Calculated properties

Task: estimate the DFT-PBEsol result for Sr2RhGa (space group R3m).
Answer: density of electronic states g(E) within roughly 0.2 eV on either side of the Fermi level 0.747 states/eV per atom, shear modulus (VRH average) 8.46 GPa, Hill-averaged Young's modulus 23.00 GPa, second-order elastic constant C11 62.44 GPa, second-order elastic constant C12 41.29 GPa and second-order elastic constant C13 11.64 GPa

Task: estimate the r2SCAN+D4 result for CuYbSb2 (space group No. 129).
Answer: density of electronic states g(E) within roughly 0.2 eV on either side of the Fermi level 0.307 states/eV per atom

Q: What does DFT-HSE06 give for the Al4Mn5Ta (101) surface (space group No. 123) (film 11.7 angstroms in thickness)?
A: The density of electronic states g(E) within roughly 0.2 eV on either side of the Fermi level is 0.298 states/eV per atom, the spin polarization P close to the Fermi level is -2.68 % and the maximum local spin moment is 4.233 μ_B.

Task: estimate the HSEsol result for the Sn2Nb (001) surface (space group No. 139) (film 18.5 angstroms in thickness).
Answer: density of electronic states g(E) within roughly 0.2 eV on either side of the Fermi level 0.372 states/eV per atom

Task: estimate the DFT-r2SCAN result for the Fe4ZrHf3 (110) surface (space group No. 123) (film 6.6 angstroms in thickness) (remark: doubtful).
Answer: density of electronic states g(E) within roughly 0.2 eV on either side of the Fermi level 1.006 states/eV per atom

Task: estimate the DFT (LDA) result for the IrRu3 (100) surface (space group No. 59) (film 4.3 angstroms in thickness).
Answer: density of electronic states g(E) within roughly 0.2 eV on either side of the Fermi level 1.500 states/eV per atom

Q: What does DFT-HSE06 give for the InIrHf (10-10) surface (space group No. 189) (film 8.8 angstroms in thickness)?
A: The density of electronic states g(E) within roughly 0.2 eV on either side of the Fermi level is 0.197 states/eV per atom.

Task: estimate the DFT-r2SCAN result for the (110) surface of CaScSe2 (space group P4/mmm) (14.0 Å film).
Answer: density of electronic states g(E) within roughly 0.2 eV on either side of the Fermi level 0.447 states/eV per atom

Task: estimate the DFT-r2SCAN result for the AlRhHf (100) surface (space group No. 62) (film 12.6 angstroms in thickness).
Answer: density of electronic states g(E) within roughly 0.2 eV on either side of the Fermi level 0.473 states/eV per atom

Task: estimate the MS-PBEl result for AlHf2 (space group No. 140).
Answer: density of electronic states g(E) within roughly 0.2 eV on either side of the Fermi level 1.027 states/eV per atom

Task: estimate the DFT-r2SCAN result for the Ga4Ir5Nb (110) surface (space group No. 123) (film 4.2 angstroms in thickness).
Answer: density of electronic states g(E) within roughly 0.2 eV on either side of the Fermi level 0.847 states/eV per atom

Q: What does DFT-PBEsol give for the (11-20) surface of Ba2Pd6CuP (space group R-3m) (10.2 Å film)?
A: The density of electronic states g(E) within roughly 0.2 eV on either side of the Fermi level is 0.460 states/eV per atom.

Q: What does DFT-r2SCAN give for the CuV9 (010) surface (space group No. 65) (film 7.9 angstroms in thickness)?
A: The density of electronic states g(E) within roughly 0.2 eV on either side of the Fermi level is 1.213 states/eV per atom.

Q: What does HSEsol give for the AlPt8 (100) surface (space group No. 139) (film 12.4 angstroms in thickness)?
A: The density of electronic states g(E) within roughly 0.2 eV on either side of the Fermi level is 0.692 states/eV per atom.

Task: estimate the WC+SOC result for HfTe (space group No. 187).
Answer: density of electronic states g(E) within roughly 0.2 eV on either side of the Fermi level 0.131 states/eV per atom

Task: estimate the HISS result for the AlNiCoTa (110) surface (space group No. 216) (film 4.2 angstroms in thickness).
Answer: density of electronic states g(E) within roughly 0.2 eV on either side of the Fermi level 0.870 states/eV per atom